First-principles data

## Al6CuNiIr2 (Amm2), at 2.5 GPa
BEEF-vdW results
reflectivity at 589 nm: 45.26 %
n at 589 nm: 3.147
Im(ñ) at 589 nm: 2.408
n at 193 nm: 1.879
Im(ñ) at 193 nm: 2.464

## A7 P (R-3m)
r2SCAN+D3(BJ) results
reflectivity at 589 nm: 60.80 %
n at 589 nm: 4.624
Im(ñ) at 589 nm: 3.944
n at 193 nm: 1.466
Im(ñ) at 193 nm: 3.333
observed: P (cubic): refractive index = 2.12 (at 589 nm)